Simulation summary

r²SCAN on a learned potential's paths run on Sc5HfN5 in C2/m, N migration by the interstitial mechanism, path: the easiest that leads in all three directions finished: E_m (3D) = 7.91 eV
r²SCAN on a learned potential's paths run on inverse spinel Zn₂SnO₄ in Imma, V_Zn migration, ion charge: 2, path: the easiest that leads in all three directions finished: E_m (3D) = 1.59 eV
r²SCAN on a learned potential's paths run on cubic LaAlO₃, interstitial La (Laᵢ) diffusion, ion charge: 3, path: the easiest that leads in all three directions finished: E_m (3D) = 2.00 eV
r²SCAN on a learned potential's paths run on monoclinic Zn₃(BO₃)(PO₄) in Cm, V_Zn migration, ion charge: 2, path: the easiest that leads in all three directions finished: E_m (3D) = 1.15 eV
r²SCAN+U on a learned potential's paths run on triclinic Sr₃LaMn₂W₂O₁₂ in P1, V_Sr migration, ion charge: 2, path: the easiest that leads in all three directions finished: E_m (3D) = 2.91 eV
r²SCAN on a learned potential's paths run on monoclinic K₃NaPu₂O₆ in C2/c, interstitial Na (Naᵢ) diffusion, ion charge: 1, path: the easiest that leads in all three directions finished: E_m (3D) = 0.87 eV
r²SCAN+U on a learned potential's paths run on Mg7NiO8 in P4/mmm, O migration by the interstitial mechanism, path: the easiest that leads in all three directions finished: E_m (3D) = 1.62 eV
r²SCAN on a learned potential's paths run on orthorhombic CaAuAl in Pnma, interstitial Al (Alᵢ) diffusion, path: the easiest that leads in all three directions finished: E_m (3D) = 1.00 eV
r²SCAN on a learned potential's paths run on monoclinic BeP₂ in C2/c, V_Be migration, ion charge: 2, path: the easiest that leads in all three directions finished: E_m (3D) = 2.58 eV
r²SCAN on a learned potential's paths run on B27 TiSi, interstitial Si (Siᵢ) diffusion, path: the easiest that leads in all three directions finished: E_m (3D) = 1.61 eV
r²SCAN on a learned potential's paths run on trigonal Ti₆O in P3̄1c, V_O migration, path: the easiest that leads in all three directions finished: E_m (3D) = 2.62 eV
r²SCAN on a learned potential's paths run on Mg3ZnO4 in Cm, Mg migration by the vacancy mechanism, charge: 2, path: the easiest that leads in all three directions finished: E_m (3D) = 1.35 eV
r²SCAN on a learned potential's paths run on orthorhombic Ba₂HfO₄ in Pbam, V_O migration, ion charge: -2, path: the easiest that leads in all three directions finished: E_m (3D) = 1.54 eV
r²SCAN on a learned potential's paths run on γ-Y2Si2O7 in P21/c, Y migration by the vacancy mechanism, charge: 3, path: the easiest that leads in all three directions finished: E_m (3D) = 2.34 eV